Calculated properties

[r2SCAN + Boltzmann transport with a constant mean free path] eta-phase (Nb3Ni2Si), structure optimized with r2SCAN (remark: this method missed its lab check; may not be converged): 295 K Hall concentration (unsigned, from the mean Hall coefficient) = 1.05 ×10²² cm⁻³, Hall mobility at 295 K divided by the mean free path in nm = 2.19 cm²/(V s)
[LAK + Boltzmann transport with a constant mean free path] Au5Rb (space group P6/mmm), structure optimized with r2SCAN (remark: the same calculation in r2SCAN missed its lab check): 295 K Hall concentration (unsigned, from the mean Hall coefficient) = 6.33 ×10²² cm⁻³, Hall mobility at 295 K divided by the mean free path in nm = 0.518 cm²/(V s)
[LAK + Boltzmann transport with a constant mean free path] SrPtIn2 (space group Cmcm), r2SCAN structure, axes a < c < b (remark: the same calculation in r2SCAN missed its lab check): 295 K Hall concentration (unsigned, from the mean Hall coefficient) = 3.02 ×10²² cm⁻³, Hall mobility at 295 K divided by the mean free path in nm = 1.10 cm²/(V s)
[r2SCAN + Boltzmann transport with a constant mean free path] AlMgSi (space group Pnma), r2SCAN-optimized geometry with lattice parameters b < a < c (remark: this method missed its lab check; so anisotropic that a polycrystal's value can lie far from the mean): 295 K Hall concentration (unsigned, from the mean Hall coefficient) = 4.51 ×10²² cm⁻³, Hall mobility at 295 K divided by the mean free path in nm = 0.935 cm²/(V s)
[HSE06 + Boltzmann transport with a constant mean free path] bcc Li, structure optimized with r2SCAN (remark: the same calculation in r2SCAN missed its lab check): 295 K Hall concentration (unsigned, from the mean Hall coefficient) = 4.76 ×10²² cm⁻³, Hall mobility at 295 K divided by the mean free path in nm = 1.36 cm²/(V s)
[HSE06 + Boltzmann transport with a constant mean free path] P4Ru6Sc (space group P-6m2), structure optimized with r2SCAN (remark: the same calculation in r2SCAN missed its lab check; so anisotropic that a polycrystal's value can lie far from the mean): 295 K Hall concentration (unsigned, from the mean Hall coefficient) = 12.1 ×10²² cm⁻³, Hall mobility at 295 K divided by the mean free path in nm = 0.250 cm²/(V s)
[LAK + Boltzmann transport with a constant mean free path] NiRhP (space group P-62m), r2SCAN structure (remark: the same calculation in r2SCAN missed its lab check; the mean Hall coefficient's sign depends on the scattering that is assumed): 295 K Hall concentration (unsigned, from the mean Hall coefficient) = 1.39 ×10²² cm⁻³, Hall mobility at 295 K divided by the mean free path in nm = 2.37 cm²/(V s)
[LAK + Boltzmann transport with a constant mean free path] Au2HfAl (space group Fm-3m), r2SCAN structure (remark: the same calculation in r2SCAN missed its lab check; the lattice has imaginary phonons at 295 K in one or more functionals): 295 K Hall concentration (unsigned, from the mean Hall coefficient) = 1.71 ×10²² cm⁻³, Hall mobility at 295 K divided by the mean free path in nm = 2.68 cm²/(V s)
[r2SCAN + SOC + Boltzmann transport with a constant mean free path] AgCuO2 (space group C2/m), r2SCAN structure, axes b < c < a (remark: the same calculation in r2SCAN missed its lab check; its Fermi surface is small, so slight doping could change this greatly; it has a gap, or nearly one, in some functional, so may be no metal; the lattice has imaginary phonons at 295 K in one or more functionals; so anisotropic that a polycrystal's value can lie far from the mean): 295 K Hall concentration (unsigned, from the mean Hall coefficient) = 0.282 ×10²² cm⁻³, Hall mobility at 295 K divided by the mean free path in nm = 1.27 cm²/(V s)
[r2SCAN + Boltzmann transport with a constant mean free path] Y2Ni2In (space group P4/mbm), r2SCAN structure (remark: this method missed its lab check; the bands' parts of the mean Hall coefficient nearly cancel, so unequal scattering could change even its sign): 295 K Hall concentration (unsigned, from the mean Hall coefficient) = 9.84 ×10²² cm⁻³, Hall mobility at 295 K divided by the mean free path in nm = 0.413 cm²/(V s)
[PBEsol + Boltzmann transport with a constant mean free path] Ga3Pd5 (space group Pbam), r2SCAN-optimized geometry with lattice parameters c < a < b (remark: the same calculation in r2SCAN missed its lab check): 295 K Hall concentration (unsigned, from the mean Hall coefficient) = 1.68 ×10²² cm⁻³, Hall mobility at 295 K divided by the mean free path in nm = 2.08 cm²/(V s)
[r2SCAN + SOC + Boltzmann transport with a constant mean free path] CdLa2Rh2 (space group P4/mbm), structure optimized with r2SCAN (remark: the same calculation in r2SCAN missed its lab check): 295 K Hall concentration (unsigned, from the mean Hall coefficient) = 2.13 ×10²² cm⁻³, Hall mobility at 295 K divided by the mean free path in nm = 1.20 cm²/(V s)
[LAK + Boltzmann transport with a constant mean free path] PdBe5 (space group F-43m), r2SCAN structure (remark: the same calculation in r2SCAN missed its lab check): 295 K Hall concentration (unsigned, from the mean Hall coefficient) = 1.09 ×10²² cm⁻³, Hall mobility at 295 K divided by the mean free path in nm = 2.51 cm²/(V s)
[HSE06 + Boltzmann transport with a constant mean free path] HfPdSi (space group Pnma), r2SCAN structure, axes b < a < c (remark: the same calculation in r2SCAN missed its lab check; its Fermi surface is small, so slight doping could change this greatly; the mean Hall coefficient's sign depends on the scattering that is assumed): 295 K Hall concentration (unsigned, from the mean Hall coefficient) = 0.124 ×10²² cm⁻³, Hall mobility at 295 K divided by the mean free path in nm = 2.83 cm²/(V s)
[LAK + Boltzmann transport with a constant mean free path] Rh2Si2Y (space group I4/mmm), structure optimized with r2SCAN (remark: the same calculation in r2SCAN missed its lab check): 295 K Hall concentration (unsigned, from the mean Hall coefficient) = 1.48 ×10²² cm⁻³, Hall mobility at 295 K divided by the mean free path in nm = 2.66 cm²/(V s)
[LAK + Boltzmann transport with a constant mean free path] Ti2ReB2 (space group P4/mbm), r2SCAN structure (remark: the same calculation in r2SCAN missed its lab check; so anisotropic that a polycrystal's value can lie far from the mean): 295 K Hall concentration (unsigned, from the mean Hall coefficient) = 4.21 ×10²² cm⁻³, Hall mobility at 295 K divided by the mean free path in nm = 0.790 cm²/(V s)
[LAK + Boltzmann transport with a constant mean free path] CuSi4Zr2 (space group Cmcm), r2SCAN-optimized geometry with lattice parameters c < a < b (remark: the same calculation in r2SCAN missed its lab check; so anisotropic that a polycrystal's value can lie far from the mean): 295 K Hall concentration (unsigned, from the mean Hall coefficient) = 0.879 ×10²² cm⁻³, Hall mobility at 295 K divided by the mean free path in nm = 3.02 cm²/(V s)
[LAK + Boltzmann transport with a constant mean free path] La2RhSi3 (space group P6/mmm), r2SCAN structure (remark: the same calculation in r2SCAN missed its lab check): 295 K Hall concentration (unsigned, from the mean Hall coefficient) = 1.26 ×10²² cm⁻³, Hall mobility at 295 K divided by the mean free path in nm = 1.55 cm²/(V s)
[HSE06 + Boltzmann transport with a constant mean free path] OTi6 (space group P-31c), structure optimized with r2SCAN (remark: the same calculation in r2SCAN missed its lab check): 295 K Hall concentration (unsigned, from the mean Hall coefficient) = 2.24 ×10²² cm⁻³, Hall mobility at 295 K divided by the mean free path in nm = 1.11 cm²/(V s)
[r2SCAN + SOC + Boltzmann transport with a constant mean free path] Ge2LaNi2 (space group I4/mmm), structure optimized with r2SCAN (remark: the same calculation in r2SCAN missed its lab check): 295 K Hall concentration (unsigned, from the mean Hall coefficient) = 4.47 ×10²² cm⁻³, Hall mobility at 295 K divided by the mean free path in nm = 1.23 cm²/(V s)
[LAK + Boltzmann transport with a constant mean free path] Mg3Ni2Ti (space group Fd-3m), structure optimized with r2SCAN (remark: the same calculation in r2SCAN missed its lab check): 295 K Hall concentration (unsigned, from the mean Hall coefficient) = 2.38 ×10²² cm⁻³, Hall mobility at 295 K divided by the mean free path in nm = 1.16 cm²/(V s)
[r2SCAN + SOC + Boltzmann transport with a constant mean free path] Ca3Ge4Ir4 (space group I-43m), structure optimized with r2SCAN (remark: the same calculation in r2SCAN missed its lab check): 295 K Hall concentration (unsigned, from the mean Hall coefficient) = 27.8 ×10²² cm⁻³, Hall mobility at 295 K divided by the mean free path in nm = 0.0678 cm²/(V s)
[HSE06 + Boltzmann transport with a constant mean free path] ThCr2Si2-type SrCo2Si2 (space group I4/mmm), r2SCAN structure (remark: the same calculation in r2SCAN missed its lab check; the mean Hall coefficient's sign depends on the scattering that is assumed): 295 K Hall concentration (unsigned, from the mean Hall coefficient) = 5.60 ×10²² cm⁻³, Hall mobility at 295 K divided by the mean free path in nm = 0.508 cm²/(V s)
[PBEsol + Boltzmann transport with a constant mean free path] ScNiGa2 (space group Cmcm), r2SCAN structure, axes a < c < b (remark: the same calculation in r2SCAN missed its lab check): 295 K Hall concentration (unsigned, from the mean Hall coefficient) = 1.80 ×10²² cm⁻³, Hall mobility at 295 K divided by the mean free path in nm = 2.22 cm²/(V s)
[PBEsol + Boltzmann transport with a constant mean free path] PdYZn (space group P-62m), structure optimized with r2SCAN (remark: the same calculation in r2SCAN missed its lab check; so anisotropic that a polycrystal's value can lie far from the mean): 295 K Hall concentration (unsigned, from the mean Hall coefficient) = 5.58 ×10²² cm⁻³, Hall mobility at 295 K divided by the mean free path in nm = 0.796 cm²/(V s)
[r2SCAN + SOC + Boltzmann transport with a constant mean free path] Lu6Ni2Sn (space group Immm), relaxed using the r2SCAN functional, a the shortest axis and c the longest (remark: the same calculation in r2SCAN missed its lab check): 295 K Hall concentration (unsigned, from the mean Hall coefficient) = 3.20 ×10²² cm⁻³, Hall mobility at 295 K divided by the mean free path in nm = 0.417 cm²/(V s)
[HSE06 + Boltzmann transport with a constant mean free path] Ga5Zr3 (space group Cmcm), r2SCAN-optimized geometry with lattice parameters b < a < c (remark: the same calculation in r2SCAN missed its lab check): 295 K Hall concentration (unsigned, from the mean Hall coefficient) = 0.961 ×10²² cm⁻³, Hall mobility at 295 K divided by the mean free path in nm = 2.76 cm²/(V s)
[PBEsol + Boltzmann transport with a constant mean free path] AlI2Pd5 (space group I4/mmm), structure optimized with r2SCAN (remark: the same calculation in r2SCAN missed its lab check; without dispersion, so weakly bound layers or chains may lie too far apart; so anisotropic that a polycrystal's value can lie far from the mean): 295 K Hall concentration (unsigned, from the mean Hall coefficient) = 1.36 ×10²² cm⁻³, Hall mobility at 295 K divided by the mean free path in nm = 1.15 cm²/(V s)
[LAK + Boltzmann transport with a constant mean free path] YPt2Si2 (space group I4/mmm), r2SCAN structure (remark: the same calculation in r2SCAN missed its lab check): 295 K Hall concentration (unsigned, from the mean Hall coefficient) = 5.80 ×10²² cm⁻³, Hall mobility at 295 K divided by the mean free path in nm = 0.960 cm²/(V s)
[HSE06 + Boltzmann transport with a constant mean free path] CuNbTe2 (space group P2_1/m), r2SCAN-optimized geometry with lattice parameters b < a < c (remark: the same calculation in r2SCAN missed its lab check; so anisotropic that a polycrystal's value can lie far from the mean): 295 K Hall concentration (unsigned, from the mean Hall coefficient) = 1.31 ×10²² cm⁻³, Hall mobility at 295 K divided by the mean free path in nm = 1.09 cm²/(V s)
[PBEsol + Boltzmann transport with a constant mean free path] MoSi2-type Ti2Zn, structure optimized with r2SCAN (remark: the same calculation in r2SCAN missed its lab check): 295 K Hall concentration (unsigned, from the mean Hall coefficient) = 6.43 ×10²² cm⁻³, Hall mobility at 295 K divided by the mean free path in nm = 0.927 cm²/(V s)
[r2SCAN + SOC + Boltzmann transport with a constant mean free path] CSnY3 (space group Pm-3m), structure optimized with r2SCAN (remark: the same calculation in r2SCAN missed its lab check): 295 K Hall concentration (unsigned, from the mean Hall coefficient) = 0.895 ×10²² cm⁻³, Hall mobility at 295 K divided by the mean free path in nm = 3.09 cm²/(V s)